crystal & symmetry & case & functional & remark & result \\
\hline
rutile TiO$_2$ & No. 136 & iridium dopant on a titanium site, charge +2, spin 3/2, about D2h symmetry, nucleus: O with 3 Ti at 1.93 to 2.00 Å, 3.5 Å from the atom with the most spin, mean of 4 alike & HSE06 & the sign means little, as η is near 1 & quadrupolar coupling constant χ of oxygen-17 1.53 MHz; η 0.97 \\
HfO$_2$ & No. 29 & zirconium dopant on a hafnium site complexed with the oxygen self-interstitial, charge +1, spin 1/2, about C1 symmetry, nucleus: O with 1 O at 1.31 Å, 1 Zr at 2.16 Å and 2 Hf at 2.19 to 2.84 Å, part of the defect, 1.31 Å from the atom with the most spin & r2SCAN on HSE06 geometries & this charge is never the stable one; the electron may be partly the host's own & quadrupolar coupling constant χ of oxygen-17 -14.6 MHz; spin density integrated over the atom's Voronoi cell 0.317 electrons \\
HfZrO4 & Pc & Sc on Hf's site next to Sc on Hf's site, polar orthorhombic phase, Hf and Zr in alternate (001) planes, charge -1, spin 1/2, about C1 symmetry, nucleus: O with 1 Hf at 2.02 Å, 1 Zr at 2.12 Å and 1 Sc at 2.16 Å, 2.68 Å from the atom with the most spin & PBEsol on HSE06 geometries & this charge is never the stable one; the sign means little, as η is near 1 & quadrupolar coupling constant χ of oxygen-17 0.80 MHz \\
alpha-Al2O3 & R-3c & Cl on O's site next to Ga on Al's site, charge 0, spin 1/2, about C1 symmetry, nucleus: O with 3 Al at 1.81 to 1.91 Å, 2.47 Å from the atom with the most spin & r2SCAN on HSE06 geometries & this charge is never the stable one; the sign means little, as η is near 1 & quadrupolar coupling constant χ of oxygen-17 2.57 MHz \\